Computed values

At the PBEsol level, Ag2SiSeTe2 in Cmc2_1 (ε_biax = +1.6% in the (100) plane) shows a ΔE vs. the undeformed cell of 2.949 meV per atom and an average in-plane normal stress (+ tensile, − compressive) of 1.089 GPa. According to r²SCAN, orthorhombic Ta3N5 (ε_biax = +1% in the (100) plane) has a ΔE vs. the undeformed cell of 2.797 meV per atom and an average in-plane normal stress (+ tensile, − compressive) of 3.645 GPa. At the CHGNet 0.3.0 (machine-learned potential) level, TiV3C3 in R3m (+3% biaxial strain in the (0001) plane, other dimensions held) shows a ΔE vs. the undeformed cell of 28.52 meV per atom and an average in-plane normal stress (+ tensile, − compressive) of 13.76 GPa. According to PET-OMAD-S (machine-learned potential), Cd6SnS3Se4 in Cm (+2% biaxial strain in the (001) plane) has a ΔE vs. the undeformed cell of 5.692 meV per atom and an average in-plane normal stress (+ tensile, − compressive) of 2.055 GPa.